Computed values

We ran PET-OMat-S (machine-learned potential) on ZrTi₂TaVN₅ (space group Imm2, no. 44) and found that its heat of formation is -1.45 eV per atom.